Simulation summary

| Crystal | Symmetry | System | Method | Remark | Interaction energy of the pair (negative for attraction) [eV] |
|---|---|---|---|---|---|
| Ca₄Al₅NiO₁₃ | P4̄2c | middle dopant–dopant configuration | PBEsol | doubtful: the cell, or its vacuum, may be too small for this result | 0.015 |
| In15Ga9Te12As2Se10 | Cm | far pair | rVV10 | doubtful: the reference from which the result counts may be unsound | -0.117 |